ωB97M-V//r²SCAN+rVV10 predicts that the reaction O-H* + Ru(cymene)(chd) → O-Ru(cymene)(chd·H)* (Ru(cymene)(chd) = (1,3-cyclohexadiene)(p-cymene)ruthenium) on methyl-terminated amorphous SiO$_{2}$ with residual OH (2.8 Si-CH$_{3}$ and 1.4 OH per nm²), a model of SiOCH (1.45 nm² cell) (remark: r2SCAN+rVV10 missed its lab check on barriers; a lower path may exist; one patch of a glass that a learned potential made; the slab may have a lower form) has an activation barrier relative to the adsorbed state of 0.98 eV and an apparent barrier (transition state vs. separated reactants) of -0.10 eV. HSE06-D3(BJ)//r²SCAN+rVV10 predicts that the reaction Si-H* + MoO2Cl2 → Si-MoO2Cl* + HCl (ligand exchange on a hydrogen-ended surface) on Si(100)-(2×1), with one H on each dimer atom (1.18 nm² cell) (remark: not checked against measurements) has an E$_{a}$ from the adsorbed state of 1.25 eV, an apparent activation energy (TS relative to the separated reactants) of 0.61 eV, a reverse barrier from the adsorbed products of 0.54 eV and an E$_{a}$,overall incl. desorption (largest energy increase from any state to a later one) of 1.25 eV.